## amorphous Zr67Hf25Ta8 oxide
r2SCAN+rVV10 results
remark: a learned potential made the glass
electronic dielectric constant: 4.69
static dielectric constant: 24.3

## amorphous AlHfSiON (29 at.% Al, 9.1 at.% Hf, 3.3 at.% Si, 38.6 at.% O and 19.9 at.% N)
r2SCAN with HSE06's shift results
remark: a learned potential made the glass
calculated Tauc gap: 4.287 eV
refractive index at 633 nm: 1.971

## amorphous Al90La10
r²SCAN results
remark: a learned potential made the glass
harmonic heat capacity (100 K): 0.344 J/(g K)
harmonic heat capacity (150 K): 0.467 J/(g K)
harmonic heat capacity (200 K): 0.534 J/(g K)
harmonic heat capacity (250 K): 0.571 J/(g K)
harmonic heat capacity (300 K): 0.594 J/(g K)
harmonic heat capacity (400 K): 0.618 J/(g K)

## amorphous Si54N46 at 2.725 g/cm³
r2SCAN+rVV10 results
remark: a learned potential made the glass
harmonic heat capacity (500 K): 0.934 J/(g K)
harmonic heat capacity (600 K): 0.991 J/(g K)